Computed values

formula  symmetry  case  theory  remark  result
ordered LaGa0.5Al0.5O3  No. 148  temperature: 300, grain: 20  r²SCAN  -  lattice thermal conductivity in its best direction at 300 K by the Boltzmann equation in r2SCAN 5.48 W/(m K); mean lattice thermal conductivity with one isotope of each element at 300 K by the Boltzmann equation in r2SCAN 4.75 W/(m K); share of the heat-carrying phonons' scattering that is by four-phonon collisions at 300 K by the Boltzmann equation in r2SCAN 13 %; free path beyond which half of the heat is carried at 300 K by the Boltzmann equation in r2SCAN 4.4 nm
Th2FeSi3  P6/mmm  -  r2SCAN, for the best-conducting or the mean polarisation  above a zero of ε1 at 0.45 eV that is too damped to count  energy of the lowest plasmon for the best-conducting or the mean polarisation 15.87 eV